[HSE06] O vacancy with added 2 F near the interface of amorphous HfO2 on amorphous SiO2 (model 2), 1.0 Å into the a-HfO2 from interface 1 (remark: one site in one model; shallow levels aren't counted): lowest-formation-energy charge state across the whole amorphous HfO2 band gap = 0.00 e